rock-salt titanium monoxide, start: r²SCAN
functional: G₀W₀@r2SCAN
inelastic lifetime τ of 2 eV electrons in the G0W0 approximation: 2.5 fs
inelastic mean free path (IMFP) of 2 eV electrons from G₀W₀: 0.8 nm
hot-hole lifetime at 2 eV (G0W0): 2.8 fs
hole IMFP at 2 eV (G0W0): 2.1 nm
inelastic mean free path (IMFP) of 5 eV electrons from G₀W₀: 0.5 nm

cubic PdMo3 in Pm-3n, #223
functional: G₀W₀@r2SCAN
inelastic lifetime τ of 2 eV electrons in the G0W0 approximation: 7.3 fs
inelastic mean free path (IMFP) of 2 eV electrons from G₀W₀: 2.72 nm
inelastic mean free path (IMFP) of 5 eV electrons from G₀W₀: 1.0 nm
hot-hole lifetime at 2 eV (G0W0): 5.6 fs
hole IMFP at 2 eV (G0W0): 1.9 nm